Simulation summary

monoclinic HfO2 (space group P21/c), Lu on Hf's site next to Ta on Hf's site, charge +1, spin 1/2, about C1 symmetry, nucleus: O with 3 Hf at 2.06 to 2.16 Å, 2.65 Å from the atom with the most spin
functional: HSE
isotropic part of the ¹⁷O hyperfine tensor: -11.8 MHz
A_dip(¹⁷O) (A∥ = A_iso + 2A_dip): -12.0 MHz
integrated spin magnetization in the atom's Voronoi volume: 0.070 electrons
net s-electron spin within the atom's projector augmented-wave sphere: 0.002 electrons
p-orbital spin population in the atom's PAW sphere: 0.063 electrons

θ-Al2O3, substitutional fluorine on the oxygen site paired with substitutional magnesium on the aluminum site, charge +1, spin 1/2, on the O site with 3 Al at a mean 1.83 Å and the Al site with 6 O at a mean 1.93 Å, about C1 symmetry, nucleus: O with 2 Al at 1.83 to 1.98 Å and 1 Mg at 2.10 Å, with the most spin
functional: r2SCAN on HSE06 geometries
remark: HSE06, which gave the structure, may spread the hole too far; in a test radical the isotropic part was over 25% off the all-electron value
isotropic part of the ¹⁷O hyperfine tensor: -73.3 MHz
A_dip(¹⁷O) (A∥ = A_iso + 2A_dip): -91.1 MHz

monoclinic ZrO2 (space group P21/c), La on Zr's site next to Si on Zr's site, charge 0, spin 1/2, about C1 symmetry, nucleus: O with 3 Zr at 2.03 to 2.14 Å, 2.66 Å from the atom with the most spin
functional: DD-PBE0 on HSE06 geometries
remark: a lower, rearranged state exists
isotropic part of the ¹⁷O hyperfine tensor: -7.96 MHz
A_dip(¹⁷O) (A∥ = A_iso + 2A_dip): -6.72 MHz
¹⁷O quadrupole coupling constant: -0.48 MHz
integrated spin magnetization in the atom's Voronoi volume: 0.039 electrons

bixbyite In2O3 (space group Ia-3), Se on O's site, charge +1, spin 1/2, about C1 symmetry, nucleus: O with 4 In at 2.22 to 2.49 Å and 1 Se at 2.36 Å, 2.36 Å from the atom with the most spin
functional: PBEsol on HSE06 geometries
remark: this charge is never the stable one
isotropic part of the ¹⁷O hyperfine tensor: -85.2 MHz
A_dip(¹⁷O) (A∥ = A_iso + 2A_dip): -48.1 MHz
¹⁷O quadrupole coupling constant: -3.98 MHz
integrated spin magnetization in the atom's Voronoi volume: 0.310 electrons

β-Ga2O3 (space group C2/m), substitutional iron on the gallium site paired with substitutional indium on the gallium site, charge +1, spin 2, on the Ga site with 6 O at a mean 2.00 Å and the Ga site with 6 O at a mean 2.00 Å, about C1 symmetry, nucleus: O with 1 Fe at 1.85 Å and 2 Ga at 1.88 to 2.01 Å, 1.85 Å from the atom with the most spin
functional: PBEsol on HSE06 geometries
remark: the ground state is unsure
isotropic part of the ¹⁷O hyperfine tensor: -8.76 MHz
A_dip(¹⁷O) (A∥ = A_iso + 2A_dip): -3.68 MHz
¹⁷O quadrupole coupling constant: 4.38 MHz
integrated spin magnetization in the atom's Voronoi volume: 0.137 electrons

alpha-quartz SiO2 (space group P3_221), substitutional tellurium on the oxygen site, charge +1, spin 1/2, about C1 symmetry, nucleus: O with 2 Si at 1.60 to 1.62 Å, 3.07 Å from the atom with the most spin
functional: DD-PBE0 on HSE06 geometries
isotropic part of the ¹⁷O hyperfine tensor: -6.25 MHz
A_dip(¹⁷O) (A∥ = A_iso + 2A_dip): -2.95 MHz
¹⁷O quadrupole coupling constant: -5.09 MHz
integrated spin magnetization in the atom's Voronoi volume: 0.021 electrons

HfZrO4 (space group Pc), substitutional aluminum on the hafnium site paired with substitutional tungsten on the hafnium site, polar orthorhombic phase, Hf and Zr in alternate (001) planes, charge -2, spin 3/2, about C1 symmetry, nucleus: O with 2 Zr at 2.01 to 2.14 Å and 1 W at 2.07 Å, 2.07 Å from the atom with the most spin
functional: HSE
isotropic part of the ¹⁷O hyperfine tensor: -2.66 MHz
A_dip(¹⁷O) (A∥ = A_iso + 2A_dip): 1.94 MHz
integrated spin magnetization in the atom's Voronoi volume: 0.105 electrons
net s-electron spin within the atom's projector augmented-wave sphere: 0.001 electrons
p-orbital spin population in the atom's PAW sphere: 0.019 electrons

MgO (space group Fm-3m), substitutional fluorine on the oxygen site paired with substitutional scandium on the magnesium site, charge +1, spin 1/2, about C2v symmetry, nucleus: O with 6 Mg at 2.08 to 2.15 Å, 3.63 Å from the atom with the most spin, mean of 4 alike
functional: HSE
isotropic part of the ¹⁷O hyperfine tensor: -1.11 MHz
A_dip(¹⁷O) (A∥ = A_iso + 2A_dip): -0.32 MHz
¹⁷O quadrupole coupling constant: 0.40 MHz
η_EFG: 0.66
integrated spin magnetization in the atom's Voronoi volume: 0.002 electrons

alpha-quartz GeO2 (space group P3_121), substitutional yttrium on the germanium site, charge +2, spin 3/2, about C1 symmetry, nucleus: O with 1 Ge at 1.82 Å and 1 Y at 2.39 Å, 2.9 Å from the atom with the most spin
functional: PBEsol on HSE06 geometries
remark: a lower, rearranged state exists; a state with opposed spins is lower; the ground state is unsure
isotropic part of the ¹⁷O hyperfine tensor: -10.0 MHz
A_dip(¹⁷O) (A∥ = A_iso + 2A_dip): -32.1 MHz
¹⁷O quadrupole coupling constant: -8.54 MHz
integrated spin magnetization in the atom's Voronoi volume: 0.734 electrons

cubic Y2O3, substitutional aluminum on the yttrium site paired with a missing oxygen atom, charge -1, spin 1/2, on the Y site with 6 O at a mean 2.28 Å, about C1 symmetry, nucleus: O with 4 Y at 2.25 to 2.31 Å, 4.16 Å from the atom with the most spin
functional: DD-PBE0 on HSE06 geometries
isotropic part of the ¹⁷O hyperfine tensor: -7.25 MHz
A_dip(¹⁷O) (A∥ = A_iso + 2A_dip): -1.56 MHz
¹⁷O quadrupole coupling constant: -0.79 MHz
integrated spin magnetization in the atom's Voronoi volume: 0.025 electrons

HfSiO4 (space group I4_1/amd), silicon-on-hafnium antisite defect paired with substitutional titanium on the hafnium site, charge +1, spin 1/2, about C1 symmetry, nucleus: O with 2 Si at 1.65 to 1.72 Å, 2.68 Å from the atom with the most spin
functional: PBEsol on HSE06 geometries
isotropic part of the ¹⁷O hyperfine tensor: -2.60 MHz
A_dip(¹⁷O) (A∥ = A_iso + 2A_dip): -8.24 MHz
¹⁷O quadrupole coupling constant: -6.56 MHz
integrated spin magnetization in the atom's Voronoi volume: 0.050 electrons

wurtzite ZnO (space group P6_3mc), substitutional copper on the zinc site paired with substitutional sulfur on the oxygen site, charge 0, spin 1/2, about Cs symmetry, nucleus: O with 1 Cu at 1.91 Å and 3 Zn at 1.96 to 1.98 Å, 1.91 Å from the atom with the most spin, mean of 2 alike
functional: DD-PBE0 on HSE06 geometries
isotropic part of the ¹⁷O hyperfine tensor: -21.8 MHz
A_dip(¹⁷O) (A∥ = A_iso + 2A_dip): -12.6 MHz
¹⁷O quadrupole coupling constant: 0.73 MHz
integrated spin magnetization in the atom's Voronoi volume: 0.069 electrons